Compound & Symmetry & Method & Result \\
\hline
triclinic C$_{20}$H$_{14}$Co & P$\bar{1}$, triclinic & r2SCAN+rVV10 & principal EFG component V$_{zz}$ at the Co site -13.0 ×10²¹ V/m²; Co-site field-gradient asymmetry parameter 0.67; absolute value of the nuclear quadrupole coupling constant of cobalt 132 MHz; maximum cobalt nuclear quadrupole resonance (NQR) frequency 27.0 MHz \\
tetragonal Au$_4$Mg$_5$Zn$_4$ & I4/m, tetragonal & r2SCAN & principal EFG component V$_{zz}$ at the Zn site 3.97 ×10²¹ V/m²; Zn-site field-gradient asymmetry parameter 0.50; absolute value of the nuclear quadrupole coupling constant of zinc 11.7 MHz; maximum zinc nuclear quadrupole resonance (NQR) frequency 3.36 MHz \\
monoclinic Ag$_3$BaMg$_9$ & C2/m, monoclinic & r2SCAN & principal EFG component V$_{zz}$ at the Ba site 4.25 ×10²¹ V/m²; Ba-site field-gradient asymmetry parameter 0.03; absolute value of the nuclear quadrupole coupling constant of barium 24.2 MHz; maximum barium nuclear quadrupole resonance (NQR) frequency 12.1 MHz \\
SnMo6Se8 & R-3 & r2SCAN & principal EFG component V$_{zz}$ at the Sn site -8.10 ×10²¹ V/m²; Sn-site field-gradient asymmetry parameter 0.00; principal EFG component V$_{zz}$ at the Mo site -2.66 ×10²¹ V/m²; Mo-site field-gradient asymmetry parameter 0.86; absolute value of the nuclear quadrupole coupling constant of molybdenum 1.42 MHz; maximum molybdenum nuclear quadrupole resonance (NQR) frequency 0.383 MHz \\
Sc5NbZn4 & P4/mmm & r2SCAN & principal EFG component V$_{zz}$ at the Nb site 1.32 ×10²¹ V/m²; Nb-site field-gradient asymmetry parameter 0.00; absolute value of the nuclear quadrupole coupling constant of niobium 10.2 MHz; maximum niobium nuclear quadrupole resonance (NQR) frequency 1.70 MHz \\
orthorhombic Al$_2$Ga$_9$In$_3$ & Immm, orthorhombic & r2SCAN & principal EFG component V$_{zz}$ at the Al site 0.97 ×10²¹ V/m²; Al-site field-gradient asymmetry parameter 0.16; absolute value of the nuclear quadrupole coupling constant of aluminum 3.42 MHz; maximum aluminum nuclear quadrupole resonance (NQR) frequency 1.02 MHz \\
triclinic C$_{18}$H$_{12}$Cl$_2$N$_2$O$_4$ & P$\bar{1}$, triclinic & r2SCAN+rVV10 & principal EFG component V$_{zz}$ at the N site 2.34 ×10²¹ V/m²; N-site field-gradient asymmetry parameter 0.67; absolute value of the nuclear quadrupole coupling constant of nitrogen 1.15 MHz; maximum nitrogen nuclear quadrupole resonance (NQR) frequency 1.06 MHz; principal EFG component V$_{zz}$ at the Cl site 34.2 ×10²¹ V/m²; Cl-site field-gradient asymmetry parameter 0.09 \\
C10H10Cl5FeN2 & Ama2 & r2SCAN+rVV10 & principal EFG component V$_{zz}$ at the Fe site 2.97 ×10²¹ V/m²; Fe-site field-gradient asymmetry parameter 0.21 \\